{"compound": "rhombohedral RbBiO3", "space_group": "R-3, No. 148", "method": "DFT-r2SCAN", "electron band mass [m_0]": 0.50}
{"compound": "orthorhombic BaCu2SiS4", "space_group": "I222, No. 23", "method": "DFT-HSE06", "calculated direct gap E_g^dir [eV]": 2.19, "calculated band gap including spin-orbit coupling [eV]": 2.18}
{"compound": "orthorhombic PdPt5Ga2", "space_group": "Pbam, No. 55", "method": "DFT-r2SCAN", "plasma frequency [eV]": 3.90, "root-mean-square Fermi velocity [×10⁵ m/s]": 3.30, "ρλ [×10⁻¹⁶ Ω m²]": 11.4, "minimum unscreened plasma frequency [eV]": 3.63, "maximum plasma frequency [eV]": 4.15, "ρλ product along the best axis [×10⁻¹⁶ Ω m²]": 10.2}
{"compound": "Zr2AlSn", "space_group": "P21/m", "method": "DFT-r2SCAN", "bulk modulus B_0 [GPa]": 109}
{"compound": "tetragonal PdAg5Au4", "space_group": "P4/mmm, No. 123", "method": "DFT-r2SCAN", "unscreened intraband plasma energy [eV]": 7.75, "minimum unscreened ħω_p over polarizations [eV]": 7.07, "plasmonic FOM (−Re ε/Im ε) at 633 nm": 2.2, "α_s (opaque sample) [%]": 21, "VLT (10 nm film) [%]": 48, "hyperbolic window width [eV]": 0.00}
{"compound": "monoclinic Y6As3P2Te", "space_group": "C2/m, No. 12", "method": "DFT-r2SCAN", "elastic modulus c46 [GPa]": -8.8}
{"compound": "triclinic YBi2MnO6", "space_group": "P1, No. 1", "method": "r2SCAN+U", "Pugh ratio (K/G)": 1.78, "speed of longitudinal sound waves [km s⁻¹]": 4.04, "transverse speed of sound [km s⁻¹]": 2.29, "average sound velocity [km s⁻¹]": 2.55, "θ_D [K]": 311, "minimum phonon thermal conductivity [W/m·K]": 0.81}
{"compound": "Li2MgPt2Si2", "space_group": "R-3m", "method": "DFT-r2SCAN", "imaginary part of the interband dielectric function at 0.5 eV": 15, "imaginary part of the interband dielectric function at 0.75 eV": 20, "imaginary part of the interband dielectric function at 1 eV": 9.1, "imaginary part of the interband dielectric function at 1.25 eV": 12, "imaginary part of the interband dielectric function at 1.5 eV": 15, "imaginary part of the interband dielectric function at 2 eV": 12}
{"compound": "monoclinic C12S2Cl10", "space_group": "C2/c, No. 15", "method": "DFT-HSE06", "calculated band gap [eV]": 3.52}
{"compound": "hexagonal ScHfPt4Al2", "space_group": "P-6m2, No. 187", "method": "DFT-r2SCAN", "Hf quadrupolar coupling magnitude [MHz]": 1211, "maximum hafnium nuclear quadrupole resonance (NQR) frequency [MHz]": 259, "V_zz(Al) [×10²¹ V/m²]": 3.75, "EFG asymmetry parameter η at the Al site": 0.00, "Al quadrupolar coupling magnitude [MHz]": 13.3, "maximum aluminum nuclear quadrupole resonance (NQR) frequency [MHz]": 3.98}
{"compound": "orthorhombic GdZnInTe3", "space_group": "Cmcm, No. 63", "method": "r2SCAN+rVV10", "avg. Bader charge (Gd) [e]": 1.72, "avg. Bader charge (Zn) [e]": 0.47, "avg. Bader charge (In) [e]": 0.59, "avg. Bader charge (Te) [e]": -0.93}
{"compound": "TlScSnTe3", "space_group": "P21/m", "method": "r2SCAN+rVV10", "avg. Bader vol. (Tl) [Å3]": 31.9, "avg. Bader vol. (Sc) [Å3]": 12.0, "avg. Bader vol. (Sn) [Å3]": 26.1, "avg. Bader vol. (Te) [Å3]": 41.3}
{"compound": "Y2NbRu2", "space_group": "Immm", "method": "DFT-r2SCAN", "colour parameter L*": 80, "a*": 2, "CIE 1976 b* coordinate": 0.00, "chroma (C*_ab)": 2}
{"compound": "tetragonal C8H24N2O4S", "space_group": "P42/nmc, No. 137", "method": "r2SCAN+rVV10", "conduction-band effective mass parallel to the ab plane [m_0]": 0.95, "conduction-band effective mass along c [m_0]": 1.1}
{"compound": "orthorhombic Ti2FeB2", "space_group": "Cmmm, No. 65", "method": "DFT-r2SCAN", "average interband ε₂ between 800 and 2500 nm": 27}
{"compound": "BaSrPdSi3", "space_group": "Fmmm", "method": "DFT-r2SCAN", "Sr quadrupolar coupling magnitude [MHz]": 28.6, "maximum strontium nuclear quadrupole resonance (NQR) frequency [MHz]": 4.77, "V_zz(Pd) [×10²¹ V/m²]": 14.2, "EFG asymmetry parameter η at the Pd site": 0.14, "Pd quadrupolar coupling magnitude [MHz]": 227, "maximum palladium nuclear quadrupole resonance (NQR) frequency [MHz]": 67.9}
{"compound": "monoclinic Cu2NiGeSe4", "space_group": "C2, No. 5", "method": "DFT-r2SCAN", "Cu 3d electron count per atom (filled states)": 9.7, "occupied Cu 3d band center relative to the Fermi level [eV]": -2.31, "Ni 3d electron count per atom (filled states)": 8.6, "occupied Ni 3d band center relative to the Fermi level [eV]": -2.61, "Ge 4s electron count per atom (filled states)": 1.4, "occupied Ge 4s band center relative to the Fermi level [eV]": -10.01}
{"compound": "orthorhombic Mg2HfPd2", "space_group": "Cmmm, No. 65", "method": "DFT-r2SCAN", "real permittivity ε′ at 633 nm": -7.0, "imaginary part of the dielectric function at 633 nm": 9.1}
{"compound": "triclinic Li4Cr3Sn2V3O16", "space_group": "P1, No. 1", "method": "r2SCAN+U", "hole effective mass along [1−10] [m_0]": 6.2}
{"compound": "Sr2ZnAs2", "space_group": "Cmc21", "method": "r2SCAN+rVV10 shifted to the HSE06 gap", "long-wavelength refractive index": 2.99, "high-frequency dielectric constant ε_∞": 8.95, "n at 589 nm": 3.52, "static electronic birefringence": 0.025, "Δn(589 nm)": 0.164, "direct-transition absorption onset at α = 1 × 10⁴ cm⁻¹ [eV]": 1.40}
{"compound": "C4H8Br2CdO4Pb2", "space_group": "P-1", "method": "r2SCAN+rVV10", "avg. Bader vol. (Pb) [Å3]": 26.1, "avg. Bader vol. (Cd) [Å3]": 16.3, "avg. Bader vol. (H) [Å3]": 6.7, "avg. Bader vol. (C) [Å3]": 7.3, "avg. Bader vol. (O) [Å3]": 12.2, "avg. Bader vol. (Br) [Å3]": 39.9}
{"compound": "monoclinic AuNb2Te4", "space_group": "C2/m, No. 12", "method": "r2SCAN+rVV10", "V_zz(Nb) [×10²¹ V/m²]": -4.51, "EFG asymmetry parameter η at the Nb site": 0.23, "Nb quadrupolar coupling magnitude [MHz]": 34.9, "maximum niobium nuclear quadrupole resonance (NQR) frequency [MHz]": 5.79}
{"compound": "Nb4ZnGaC2", "space_group": "P-6m2", "method": "DFT-r2SCAN", "optical absorption per unit volume of a small spherical particle in water between 400 and 700 nm [μm²/μm³]": 12, "optical absorption per unit volume of a small spherical particle in water between 700 and 1350 nm [μm²/μm³]": 5.1}
{"compound": "orthorhombic Ca2Rh3", "space_group": "Cmce, No. 64", "method": "DFT-r2SCAN", "calculated band gap [eV]": 0.00}